Computed values

HCOOH* → HCO* + OH* on Mo(110) precovered with 10.7 O atoms/nm² (1.12 nm² cell) was studied in rev-vdW-DF2 (remark: this method missed its lab check on clean surfaces' barriers; the layer has a lower arrangement that the search missed; the barrier may be far too high, as the path may not begin at the reactant's lowest pose; counts from the reactant's rearranged layer; the top may be too high, as its layer is in a higher form than the reactant's; any barrier to entering the layer is left out), where its TS energy vs. gas-phase reactant equals -0.66 eV.

The B_N–H_i complex in h-BN (at the measured lattice, charge +1, atom: N with 3 B at 1.40 to 1.48 Å, 2.2 Å from the defect) was studied in HSE06 ΔSCF on r²SCAN geometries (remark: such values missed their lab check), where its N 1s core-level shift (CLS) referenced to the ideal bulk crystal equals 1.43 eV.

Within PBEsol on HSE06 geometries, the Fe_Ga–Li_i complex in GaN (charge +1, spin 5/2, about Cs symmetry, nucleus: N with 3 Ga at 1.94 to 1.95 Å and 1 Fe at 1.96 Å, 1.96 Å from the atom with the most spin, mean of 2 alike) is found to have a ¹⁴N isotropic hyperfine coupling constant of 4.15 MHz, a ¹⁴N anisotropic hyperfine constant b (A∥ = a + 2b) of 0.99 MHz, a CQ(¹⁴N) of -0.69 MHz and a N↑ − N↓ in the atom's Voronoi cell of 0.206 electrons.

Within PBEsol, ScAl3 (Pm-3m) (L12 structure, in shear on (001) along [110], other stresses relaxed) (remark: not checked against measurements; in r2SCAN an instability sets in before the peak) is found to have an engineering shear strain at peak shear stress of 28 %.

Within LDA on PBEsol geometries, amorphous Ta36Al54C10 (melt-quenched) (remark: a learned potential made the glass) is found to have a N(EF) of 0.45 states/(eV atom).

Within r²SCAN on r²SCAN+rVV10 geometries, a vacuum-separated ZrO2 (001) slab containing 6 cation planes and constructed from the non-centrosymmetric orthorhombic structure (space group Pca2_1) (polar axis c, 1×2 cell, with 2 × (OH⁻ added on the positive face and H⁺ added on the negative face), doped with 1 Ta for Zr and 1 N for O per 53 Å² cell, dopants in the outermost cation layer at the polarization's positive face) (remark: the same calculation in r2SCAN+rVV10 missed its lab check; includes a lasting rearrangement of the host) is found to have a segregation energy relative to the film centre, negative if favourable of -1.154 eV per Ta.

Within HSE06 on r²SCAN+rVV10 geometries, polar orthorhombic HfO2 (space group 29) with cation-site La at 6.25% and compensating O vacancies on 1.56% of the O sublattice (clamped to the polar phase's (001) plane at +2% biaxial strain, in its own lowest orientation, one quasi-random Hf30La2O63 cell) (remark: not checked against measurements) is found to have an E_HOMO − E_HOMO(polar Pca2_1 film), anion-aligned of -0.01 eV and a conduction-band-minimum shift from the polar Pca21 film's value, anion-aligned of 0.08 eV.

Within ωB97M-V/SMD//B3LYP-D4, the intermediate in the aqueous cleavage of the Si-O bond of Si(OH)3-OB(OH)2 (a cluster model of borosilicate glass) by water (helped by NH3) (3 further explicit waters, etchant at 1 mol/L, associative path; at this point: adduct) is found to have a Wiberg bond order (WBO) of the silicon–oxygen bond to the leaving group of 0.48, an IAO charge on the central Si atom of 1.87 e and an IAO partial charge of the leaving oxygen atom of -0.85 e.